Computed values

r2SCAN on HSE06 geometries run on bixbyite In₂O₃, nitrogen–molybdenum defect pair (N_O–Mo_In), charge +1, spin 1/2, on the In site with 6 O at a mean 2.19 Å, about C1 symmetry, nucleus: In with 6 O at 2.12 to 2.27 Å, 3.4 Å from the atom with the most spin (remark: the isotropic part lacks core polarization) finished: isotropic part of the ¹¹⁵In hyperfine interaction = 260 MHz, b(¹¹⁵In) (A∥ = a + 2b) = 4.35 MHz
DD-PBE0 on HSE06 geometries run on cubic InP (space group F4̄3m), platinum replacing indium (Pt_In), charge +1, spin 1, about Cs symmetry, nucleus: In with 4 P at 2.55 to 2.59 Å, 4.18 Å from the atom with the most spin, mean of 2 alike (remark: the ground state is unsure; the isotropic part lacks core polarization) finished: isotropic part of the ¹¹⁵In hyperfine interaction = 22.3 MHz, b(¹¹⁵In) (A∥ = a + 2b) = 5.85 MHz
PBEsol on HSE06 geometries run on InGaZnO₄ (space group P2/m), fluorine–tungsten defect pair (Fᵢ–W_In), Ga and Zn ordered in rows, charge +1, spin 1/2, on the In site with 6 O at a mean 2.19 Å, about Cs symmetry, nucleus: In with 6 O at 2.14 to 2.24 Å, 3.31 Å from the atom with the most spin, mean of 2 alike (remark: sensitive to the k-mesh; the isotropic part lacks core polarization) finished: isotropic part of the ¹¹⁵In hyperfine interaction = 965 MHz, b(¹¹⁵In) (A∥ = a + 2b) = 7.15 MHz
DD-PBE0 on HSE06 geometries run on wurtzite GaN (space group P63mc), Fe on Ga's site next to In on Ga's site, charge 0, spin 5/2, about Cs symmetry, nucleus: In with 4 N at 2.10 to 2.11 Å, part of the defect, 3.21 Å from the atom with the most spin (remark: the isotropic part lacks core polarization) finished: isotropic part of the ¹¹⁵In hyperfine interaction = 7.81 MHz, b(¹¹⁵In) (A∥ = a + 2b) = 1.66 MHz